- BaAg2Ga (R-3m): PBEsol electronic density of states near the Fermi level (within about 0.4 eV) 0.547 states/eV per atom
- ScSF (P4/nmm): HSE06 calculated band gap 1.64 eV
- NbPd3 (Pmmn): LDA electronic density of states near the Fermi level (within about 0.4 eV) 0.600 states/eV per atom
- PbAt2, 2D slab, two layers, parallel, At over Pb: HSE06 EA 3.75 eV
- ordered TiMg0.5Zn0.5Ga (P-6m2), 1 + 1 superlattice: PET-MAD-S 1.6 (machine-learned potential) bulk modulus K 93 GPa
- CrMoP2 (P-6m2), 4 + 4 superlattice: PBEsol enthalpy of formation -0.64 eV atom⁻¹
- Cs2LuScTe4 (R-3m), 2 + 2 superlattice: r2SCAN+D3(BJ) enthalpy of formation -1.53 eV atom⁻¹
- ZnHg2SSe2 (Cmc2_1): SG4 enthalpy of formation -0.33 eV atom⁻¹